First-principles data

We ran PBE0 on KFeO6Cl (space group P312) (remark: without LO-TO splitting) and found that its highest phonon wavenumber at q = 0 (without LO–TO splitting) is 853 cm^-1.

When BaPbMo2O6 (space group Fm-3m) is calculated with GGA-PBEsol, the volume per atom is 12.7 A^3/atom.

We ran r²SCAN on CsCl-type InLa (space group Pm-3m) and found that its N(E) within ~0.2 eV of EF is 0.468 states/eV per atom, its average Fermi velocity is 4.165 10⁵ m/s, its polarization-averaged intraband plasma energy is 3.178 eV and its ρ0λ averaged over transport directions is 32.62 10⁻¹⁶ Ω m².

We ran OFR2 on Si2GeSn (space group Fmm2) (+1% strain applied along the [001] axis) and found that its strain energy is -0.199 meV per atom and its stress along the uniaxial loading direction (positive for tension) is 0.918 GPa.

We ran r²SCAN on MgSnBr6 (space group R-3) ((0001) biaxial strain, ε∥ = +3%, ε⊥ = 0) and found that its low-frequency dielectric constant is 12.8.

When NaLi2AcP2 (space group P-3m1) (-4.5% biaxial strain in the (0001) plane) is calculated with r²SCAN, the volume per atom is 19.0 A^3/atom.

We ran HSE on Ti3Sn (space group Pm-3m) and found that its frequency of the lowest Γ-point optical mode (negative values denote imaginary frequencies) is 124.1 cm^-1.

We ran GGA-PBEsol on Rb3TlCl4 (space group I4/mmm) ((100) in-plane biaxial strain of -3%) and found that its volume per atom is 32.3 A^3/atom.

We ran HSE on HfZrCSe (space group P63mc) and found that its theoretical VBM–CBM gap is 0.00 eV.

When Cd5S4Se (space group Cm) (uniaxial [010] strain of +4.5%, laterally clamped) is calculated with GGA-PBEsol, the theoretical smallest valence-to-conduction band gap at the same k-point is 0.733 eV.

When SnTe3 (space group P4/mmm) is calculated with LDA, the volume per atom is 31.0 A^3/atom.

We ran HSE on Y2ZnNiB2N2 (space group P-4m2) and found that its N(E) within ~0.2 eV of EF is 0.267 states/eV per atom.

We ran GGA-PBEsol on MgCd3Hg2S6 (space group P3m1) (remark: without LO-TO splitting) and found that its highest phonon wavenumber at q = 0 (without LO–TO splitting) is 357 cm^-1.

We ran GGA-PBEsol on FrMgI3 (space group P63/mmc) and found that its E_f is -1.45 eV per atom.

We ran optB88-vdW on PNO2H6 (space group C2/m) and found that its E_f is 0.25 eV per atom. In the lab, PNO2H6 (Cmme) shows a formation enthalpy of -180 kcal/mol, or -0.7806 eV/atom (298 K).

When WIr4Al3 (space group P4/mmm) is calculated with GGA-PBEsol, the theoretical VBM–CBM gap is 0.00 eV.

We ran r²SCAN on Mg2GaSi (space group Amm2) (-1.5% uniaxial strain along [100]) and found that its N(E) within ~0.2 eV of EF is 0.165 states/eV per atom, its average Fermi velocity is 9.944 10⁵ m/s, its strain energy is 1.722 meV per atom and its stress along the uniaxial loading direction (positive for tension) is -1.977 GPa.

When Mg2LaTaSe6 (space group R-3) is calculated with GAM, the theoretical smallest valence-to-conduction band gap at the same k-point is 0.846 eV.

We ran PET-MAD-S 1.6 (machine-learned potential) on Cu2ZnGeTe4 (space group I-42m) (-1.5% uniaxial strain along [100]) and found that its volume per atom is 27.2 A^3/atom.

We ran HSE on Lu2CrO6 (space group I-42m) and found that its theoretical VBM–CBM gap is 3.74 eV.

When BaP2 (space group I41/amd) is calculated with r²SCAN, the E_f is -0.86 eV per atom.

When K2TiWN4 (space group I-4) is calculated with GGA-PBEsol, the electron effective mass is 0.74 m0.

When Ba2Sr2AsSbBr2 (space group P2/m) is calculated with HSE (remark: doubtful), the hole effective mass mh* harmonically averaged over directions is 0.662 m0.

We ran r2SCAN+rVV10 on SrPb2O2Cl2 (space group C2/m) and found that its theoretical smallest valence-to-conduction band gap at the same k-point is 2.864 eV.

When Ba2LaRuO6 (space group P-1) (at 8 GPa) is calculated with B3PW91 (remark: not the ground state), the theoretical VBM–CBM gap is 2.31 eV.

When Mo2Co3Pt (space group P-6m2) is calculated with AM05, the magnetic moment per atom is 0.47 μ_B/atom.

When Nb3B4 (space group Immm) ([010], [001] shear strain component = +4.5%) is calculated with PET-OMat-S (machine-learned potential), the strain energy is 14.71 meV per atom and the τ is 9.868 GPa.

We ran r2SCAN+D3(BJ) on Si2CGe (space group Fmm2) (-0.8% strain applied along the [001] axis) and found that its N(E) within ~0.2 eV of EF is 0.033 states/eV per atom.

We ran PET-MAD-S 1.6 (machine-learned potential) on Ti3Pt4 (space group I4/mmm) (-0.8% strain applied along the [100] axis) and found that its frequency of the lowest Γ-point optical mode (negative values denote imaginary frequencies) is 57.04 cm^-1.

When CsKRbLaI6 (space group R3) is calculated with GGA-PBEsol, the E_f is -1.68 eV per atom.

When Sc2C3N6 (space group C2/m) is calculated with PET-MAD-S 1.6 (machine-learned potential), the K0 is 117 GPa.

We ran r2SCAN+rVV10 on W2Mo2Si5Ge3 (space group I4mm) and found that its N(E) within ~0.4 eV of EF is 0.129 states/eV per atom.